Calculated properties

Q: What does DFT (r2SCAN) give for rhombohedral Al3Fe3Si (space group R-3m)?
A: The elastic stiffness constant C33 is 334.6 GPa, the elastic stiffness constant C44 is 115.2 GPa, the Voigt-Reuss-Hill Poisson ratio ν_VRH is 0.228, the speed of sound (longitudinal, polycrystalline) is 8.037 km s⁻¹, the vt (polycrystal) is 4.772 km s⁻¹ and the Debye temperature ΘD from the average sound velocity is 679.5 K.

Task: estimate the DFT-PBEsol result for Ti4InGaC2 (space group R-3m).
Answer: elastic stiffness constant C33 265.9 GPa, elastic stiffness constant C44 83.62 GPa, Voigt-Reuss-Hill Poisson ratio ν_VRH 0.218, speed of sound (longitudinal, polycrystalline) 6.799 km s⁻¹, vt (polycrystal) 4.083 km s⁻¹ and Debye temperature ΘD from the average sound velocity 557.9 K

Task: estimate the hybrid DFT (HSE06) result for PbTa2O6 (space group P4/mmm).
Answer: elastic stiffness constant C33 404.8 GPa, elastic stiffness constant C44 63.94 GPa, Voigt-Reuss-Hill Poisson ratio ν_VRH 0.308, speed of sound (longitudinal, polycrystalline) 6.336 km s⁻¹, vt (polycrystal) 3.340 km s⁻¹ and Debye temperature ΘD from the average sound velocity 463.6 K

Task: estimate the DFT-PBEsol result for tetragonal ScCd2CuTe4 (space group I-42m) (on the lattice of CuCd2GaTe4).
Answer: elastic stiffness constant C33 65.67 GPa, elastic stiffness constant C44 11.56 GPa, Voigt-Reuss-Hill Poisson ratio ν_VRH 0.429, speed of sound (longitudinal, polycrystalline) 3.444 km s⁻¹, vt (polycrystal) 1.214 km s⁻¹ and Debye temperature ΘD from the average sound velocity 131.9 K

Q: What does DFT-PBEsol give for tetragonal Pd6ScTe (space group P4/mmm)?
A: The elastic stiffness constant C33 is 217.3 GPa, the elastic stiffness constant C44 is 67.81 GPa, the Voigt-Reuss-Hill Poisson ratio ν_VRH is 0.343, the speed of sound (longitudinal, polycrystalline) is 4.779 km s⁻¹, the vt (polycrystal) is 2.337 km s⁻¹ and the Debye temperature ΘD from the average sound velocity is 311.8 K.

Task: estimate the DFT (r2SCAN) result for tetragonal Be4CsSb3 (space group P4/mmm) (on the lattice of CsBe4As3).
Answer: elastic stiffness constant C33 120.6 GPa, elastic stiffness constant C44 44.95 GPa, Voigt-Reuss-Hill Poisson ratio ν_VRH 0.329, speed of sound (longitudinal, polycrystalline) 4.826 km s⁻¹, vt (polycrystal) 2.438 km s⁻¹ and Debye temperature ΘD from the average sound velocity 305.5 K

Task: estimate the DFT-PBEsol result for trigonal V5Nb (space group P-3m1).
Answer: elastic stiffness constant C33 227.2 GPa, elastic stiffness constant C44 57.58 GPa, Voigt-Reuss-Hill Poisson ratio ν_VRH 0.401, speed of sound (longitudinal, polycrystalline) 5.928 km s⁻¹, vt (polycrystal) 2.416 km s⁻¹ and Debye temperature ΘD from the average sound velocity 339.9 K

Task: estimate the DFT-PBEsol result for trigonal Ni2CoNb2Si4 (space group P3m1).
Answer: elastic stiffness constant C33 260.9 GPa, elastic stiffness constant C44 73.31 GPa, Voigt-Reuss-Hill Poisson ratio ν_VRH 0.355, speed of sound (longitudinal, polycrystalline) 6.441 km s⁻¹, vt (polycrystal) 3.053 km s⁻¹ and Debye temperature ΘD from the average sound velocity 421.1 K

Task: estimate the DFT-PBEsol result for hexagonal ZnBaSi (space group P6_3/mmc).
Answer: elastic stiffness constant C33 76.90 GPa, elastic stiffness constant C44 31.96 GPa, Voigt-Reuss-Hill Poisson ratio ν_VRH 0.223, speed of sound (longitudinal, polycrystalline) 4.349 km s⁻¹, vt (polycrystal) 2.596 km s⁻¹ and Debye temperature ΘD from the average sound velocity 289.2 K

Q: What does DFT-PBEsol give for tetragonal ordered Al0.8Ga0.2N (space group I-4m2)?
A: The elastic stiffness constant C33 is 280.5 GPa, the elastic stiffness constant C44 is 173.1 GPa, the Voigt-Reuss-Hill Poisson ratio ν_VRH is 0.256, the calculated Vickers hardness (empirical relation) is 17.55 GPa, the speed of sound (longitudinal, polycrystalline) is 9.581 km s⁻¹ and the vt (polycrystal) is 5.487 km s⁻¹.

Task: estimate the hybrid DFT (HSE06) result for tetragonal NiLa3N3 (space group P4/mmm).
Answer: elastic stiffness constant C33 272.2 GPa, elastic stiffness constant C44 38.76 GPa, Voigt-Reuss-Hill Poisson ratio ν_VRH 0.298, speed of sound (longitudinal, polycrystalline) 5.412 km s⁻¹, vt (polycrystal) 2.904 km s⁻¹ and Debye temperature ΘD from the average sound velocity 372.3 K

Q: What does hybrid DFT (HSE06) give for Cs2AgSiBr5Cl (space group I4mm) (remark: doubtful: this method may have relaxed the cell to another structure than the given one)?
A: The elastic stiffness constant C33 is 9.63 GPa and the elastic stiffness constant C44 is 7.62 GPa.

Task: estimate the DFT-PBEsol result for hexagonal W2Zr (space group P6_3/mmc) (on the lattice of TiW2).
Answer: elastic stiffness constant C33 433.1 GPa, elastic stiffness constant C44 77.06 GPa, Voigt-Reuss-Hill Poisson ratio ν_VRH 0.352, speed of sound (longitudinal, polycrystalline) 5.309 km s⁻¹, vt (polycrystal) 2.537 km s⁻¹ and Debye temperature ΘD from the average sound velocity 331.0 K

Q: What does DFT-PBEsol give for tetragonal PtAuPd6 (space group P4/mmm)?
A: The elastic stiffness constant C33 is 254.1 GPa, the elastic stiffness constant C44 is 81.84 GPa, the Voigt-Reuss-Hill Poisson ratio ν_VRH is 0.378, the speed of sound (longitudinal, polycrystalline) is 4.458 km s⁻¹, the vt (polycrystal) is 1.971 km s⁻¹ and the Debye temperature ΘD from the average sound velocity is 269.4 K.

Task: estimate the DFT-PBEsol result for tetragonal SnAu2Ni5 (space group I4/mmm).
Answer: elastic stiffness constant C33 217.8 GPa, elastic stiffness constant C44 104.7 GPa, Voigt-Reuss-Hill Poisson ratio ν_VRH 0.363, speed of sound (longitudinal, polycrystalline) 4.608 km s⁻¹, vt (polycrystal) 2.139 km s⁻¹ and Debye temperature ΘD from the average sound velocity 304.4 K

Task: estimate the DFT-PBEsol result for trigonal Tl2PtF6 (space group P-3m1).
Answer: elastic stiffness constant C33 35.01 GPa, elastic stiffness constant C44 8.17 GPa, Voigt-Reuss-Hill Poisson ratio ν_VRH 0.352, speed of sound (longitudinal, polycrystalline) 2.268 km s⁻¹, vt (polycrystal) 1.082 km s⁻¹ and Debye temperature ΘD from the average sound velocity 143.6 K